Simulation summary

r²SCAN+U run on LiV2O4 (space group Imma, No. 74) finished: net magnetic moment μ = 0.4 μ_B/atom
r2SCAN run on Ni6CuGa (space group P4/mmm, No. 123) finished: net magnetic moment μ = 0.4 μ_B/atom
r2SCAN run on YZn4Ge2 (space group P6_3/mmc, No. 194) finished: net magnetic moment μ = 0.0 μ_B/atom
r²SCAN+U+rVV10 run on Bi2Co2O5 (space group Pc, No. 7) finished: net magnetic moment μ = 0.0 μ_B/atom
r²SCAN+rVV10 run on Sb5B22N22H2Br7F2 (space group P1) finished: net magnetic moment μ = 0.0 μ_B/atom
r²SCAN+U+rVV10 run on TiIrF5 (space group Cmmm, No. 65) finished: net magnetic moment μ = 0.0 μ_B/atom
r²SCAN+rVV10 run on Ca4HfAs4 (space group P2_12_12_1, No. 19) finished: net magnetic moment μ = 0.0 μ_B/atom
r²SCAN+U run on Cr3W2O10 (space group P4_2nm, No. 102) finished: net magnetic moment μ = 0.0 μ_B/atom